Computed values

diffusion of sulfur along the Σ3 (111)[1-10] symmetrical tilt grain boundary in face-centered cubic iridium
functional: RPBE
remark: the same calculation in r2SCAN missed its lab check; the defect probably lies lower away from the boundary
activation energy in the easiest direction minus the bulk value: -0.09 eV
minimum Q_gb plus segregation energy, relative to lattice diffusion: -0.28 eV

activated complex through which Al(CH3)2Cl and SiF4 exchange ligands in the gas phase to form Al(CH3)ClF and SiF3CH3, singlet path
functional: ωB97X-D3(BJ)
imaginary frequency magnitude: 119 1/cm
Al–Si distance for the extra bond between the two reactants: 2.78 Å
Mayer bond order of the additional Al–Si bond between the two reactants: 0.13
total Hirshfeld charge of the reactant 1 fragment: 0.06 e

β-Si3N4(0001) with 6.0 NH2 and 6.0 NH per nm², band of the Si-N stretch of NH2 bonded to Hf and Si (4 modes per cell) at the reacting site after the step N-HfCl3* + NH3 → N-HfCl2(NH2)* + HCl (earlier: HfCl4 binds at N-H and loses Cl as HCl), 1.5 nm² cell
functional: r²SCAN+rVV10
remark: the product may have lower forms
avg. bond length (stretching bonds): 1.759 Å
Cartesian interatomic force constant along the bond: 16.5 eV/Å²

amorphous In-Zn oxide (In:Zn = 2:1), O atom (bonded to 3 In and 1 Zn; 2.82 Å from the defect) at interstitial H (charge -1; as a hydroxyl; nearest metals Zn at 2.1 Å, Zn at 2.4 Å, In at 2.7 Å, In at 2.8 Å and In at 2.9 Å)
functional: r²SCAN
remark: not checked against measurements; a learned potential made the glass; it may ionize in a larger cell; metals trap two of the electrons, and in HSE06 such forms are almost never as stable as charge +1; without the cell's charged background, about 0.2 eV higher per unit of positive charge; with the core hole its sign may differ
initial-state ΔBE(O 1s) vs. the O mean in the defect-free film: 0.02 eV
change in the atom's initial-state O 1s binding energy on introducing the defect: -0.06 eV

aqueous reaction with reactants HF and Hf(OH)3(NHHfF3) and products HfF4 and Hf(OH)3(NH2), undissociated molecules at 1 mol/L in pure water, no explicit solvent
functional: ωB97M-V/C-PCM//B3LYP-D4
remark: checked against only a few measurements
Gibbs free energy change for the reaction at 25 °C: -91.0 kJ/mol

isolated slab with 6 metal-atom layers built from bulk antipolar Pbca ZrO2 in the (100) orientation, indexed on a 10.1 × 5.3 × 5.1 Å cell, with 3 H2O taken up on each face per 27 Å² cell
functional: r²SCAN+rVV10
remark: this method missed its lab check; the bare film is only metastable
adsorption energy per H2O relative to the bare film (negative if favorable): -1.463 eV

zincblende GaAs, Zr at the Ga position (ZrGa), charge 0, spin 1/2, about D2 symmetry, nucleus: Ga with 4 As at 2.44 to 2.45 Å, 8.04 Å from the atom with the most spin, mean of 4 alike
functional: DD-PBE0 on HSE06 geometries
N↑ − N↓ in the atom's Voronoi cell: 0.002 electrons

4H-SiC (P63mc) with Cd on 6.25% of the Si sites (3.0×10²¹ cm⁻³), periodic array of neutral dopants, site beside 4 C (hexagonal), at the undoped r2SCAN lattice, site symmetry 3m, no spin-orbit coupling
functional: LAK on r²SCAN geometries
remark: not checked against measurements; another form is close in energy, and other methods may prefer it; the valence band edge is ill-defined
dopant-induced shift ΔE of the lowest-lying sublevel of the majority-spin valence-band edge: -0.233 eV
spectral weight of the lowest level of the split valence band edge (majority spin): 68 %
shift of the second-lowest majority-spin VBM-derived level upon doping: 1.034 eV
majority-spin spectral weight of the second-lowest level of the split valence band edge: 20 %

β-Ga2O3 (C2/m), Be on Ga's site next to Cl on O's site, charge 0, on the Ga site with 4 O at 1.84 to 1.87 Å and the O site with 3 Ga at 1.84 to 1.94 Å, atom: Cl with 1 Be at 2.21 Å, 2 Ga at 2.35 Å and 2 O at 2.86 to 2.87 Å, part of the defect
functional: r²SCAN ΔSCF
remark: such values missed their lab check, which had only other elements
Cl 2p core-level shift with respect to Cl_O in the +1 charge state: -0.86 eV
initial-state Cl 2p binding-energy shift with respect to the Cl_O defect with charge +1: -0.90 eV
Cl 2p XPS shift due to final-state effects (referenced to chlorine substituting for oxygen in the +1 charge state): 0.04 eV

Ru in place of one Si atom 3.4 Å below the Si/Ti-terminated TiSi(210) surface, axes b < c < a
functional: r²SCAN+rVV10 on rescaled rev-vdW-DF2 geometries
remark: the same calculation in rev-vdW-DF2 missed its lab check on pure metals
E_f(Ru_Si) with respect to solid Ru and Si: 1.43 eV
impurity segregation energy, E(this site) − E(same site type 5.0 Å deep): -0.14 eV

gas-phase reaction Pt(acac)2 + NH2 → Pt(CH3C(O)CHC(CH2)O)(acac) + NH3, acac: acetylacetonate
functional: ωB97M-V//ωB97X-D3(BJ)
remark: this method missed its lab check on activation energies
enthalpic barrier at 298 K from infinitely separated reactants along the doublet reaction path: 26.9 kJ/mol

hafnium oxide (HfO2) (#29), Ta at the Hf position (TaHf), charge -2, spin 1/2, about C1 symmetry, nucleus: O with 2 Hf at 2.03 to 2.10 Å and 1 Ta at 2.08 Å, 2.08 Å from the atom with the most spin
functional: r²SCAN on HSE06 geometries
remark: this charge is never the stable one; the electron may be partly the host's own; in a test radical the isotropic part was over 25% off the all-electron value
¹⁷O Fermi contact term: -4.88 MHz
anisotropic part b of the ¹⁷O hyperfine interaction (A∥ = a_iso + 2b): -5.02 MHz

A-type La2O3, Zr–vacancy complex (ZrLa–VO), charge +1, on the O site with 6 La at 2.73 Å, atom: Zr with 5 O at 2.05 to 2.23 Å, part of the defect
functional: PBEsol ΔSCF on r²SCAN geometries
remark: such values missed their lab check, which had only other elements; less sure, as charge may have moved towards the hole
Zr 3d core-level shift with respect to Zr_La in the +1 charge state: -0.76 eV

(101) surface of α-cristobalite SiO2 bearing 2.4 trimethylsiloxy and 2.4 OH groups per square nanometer, C atom (in C5H5F3O2; bonded to H and 2 C) of reacted trifluoroacetylacetone (enol) (turned into C6H8F3O2 (with CH3 from the slab, on Si)), coverage 0.61 per nm²
functional: PBEsol ΔSCF on r²SCAN+rVV10 geometries
remark: its lab check passed, but had no case like this; one of several forms of this termination; other products may be lower
C 1s BE (vs. E_vac of the adsorbate-free surface, one-point calibration to experiment): 289.04 eV

a single Sb adatom on bare WC(0001), ending in W
functional: RPBE
remark: not checked against measurements
ΔE_ads from the free atom (negative = exothermic): -3.848 eV

HfSiO4 (#141), Co at the Hf position (CoHf), charge -2, spin 3/2, about Cs symmetry, nucleus: Si with 4 O at 1.60 to 1.63 Å, 3.49 Å from the atom with the most spin
functional: PBEsol on HSE06 geometries
N↑ − N↓ in the atom's Voronoi cell: 0.004 electrons